Calculated properties

Crystal	Space group	System	Method	Remark	Result	experiment
CuZr2O5	P-1	-	DFT (r2SCAN)	-	maximum local moment m_max 0.60 μB; magnetization 0.00 T; ferromagnetic stabilization energy relative to the lowest competing magnetic order -64 meV per magnetic atom	-
TiTa2VCr5	No. 164	-	DFT (r2SCAN)	-	total magnetic moment per atom 0.00 μB per atom	-
Ba3Sc2N4	No. 52	-	DFT (r2SCAN)	-	total magnetic moment per atom 0.00 μB per atom	-
palladium monotelluride (PdTe)	No. 131	-	DFT (r2SCAN)	-	heat of formation -0.29 eV/atom	PdTe (P63/mmc): formation enthalpy = -9 kcal/mol (298 K)
La5V12Al14	No. 115	-	DFT (r2SCAN)	-	total magnetic moment per atom 0.00 μB per atom	-
Ag4O(SeO4)	I-4	-	hybrid DFT (HSE06)	-	mean atomic volume 17.0 A^3/atom	-
LiCoPd2	No. 187	-	DFT (r2SCAN)	-	total magnetic moment per atom 0.58 μB per atom	-
La3Ru7	No. 166	-	DFT (r2SCAN)	the magnetic order is undecided	total magnetic moment per atom 0.22 μB per atom	-
Co3Rh5	No. 166	-	DFT (r2SCAN)	-	shear modulus μ 114 GPa; Young modulus 295 GPa	-
Mo4Te3	No. 25	-	r2SCAN+rVV10	-	heat of formation -0.09 eV/atom	-
LiCrBO3(OH)	No. 9	-	r2SCAN+U	-	total magnetic moment per atom 0.00 μB per atom	-
Hf2Mo2C3	No. 12	-	DFT (r2SCAN)	-	bulk modulus K 223 GPa	-
Rh4SbTe3	Pm	-	DFT (r2SCAN)	-	theoretical Eg 0.00 eV	-
La2YRhO6	No. 148	-	DFT (r2SCAN)	-	density 6.82 g/cc; energy relative to competing phases 51 meV per atom; atomization energy per atom 6.48 eV/atom	-
Ag3AlP2	P1	-	r2SCAN+rVV10	-	mean atomic volume 18.7 A^3/atom	-
SnPO3Cl3	No. 2	-	DFT (r2SCAN)	-	mean atomic volume 21.5 A^3/atom	-
Ta20Os7Au3(100) slab	No. 38	-	DFT (r2SCAN)	-	surface formation energy 2.90 J m-2	-
BaLa5Ga3	No. 62	spin-restricted	DFT (r2SCAN)	-	heat of formation -0.45 eV/atom	-
W2O5	Cmcm	-	r2SCAN+U	-	theoretical Eg 2.60 eV	-
tungsten monoxide (WO)	No. 131	-	r2SCAN+U	-	density 12.68 g/cc; energy relative to competing phases 638 meV per atom	-
Nb6BiSb	Fmmm	(001) surface	DFT (r2SCAN)	-	surface formation energy 1.49 J m-2	-
L12 Mn3Sb	-	-	DFT (r2SCAN)	-	maximum local moment m_max 4.01 μB; magnetization 0.57 T; spin polarization ratio at the Fermi energy (absolute value) 49 %; ferromagnetic stabilization energy relative to the lowest competing magnetic order -119 meV per magnetic atom	-
GeTeSe4	No. 14	-	r2SCAN+rVV10	-	mean atomic volume 27.9 A^3/atom	-
TiMnSi	No. 189	-	DFT (r2SCAN)	-	mean atomic volume 14.3 A^3/atom	-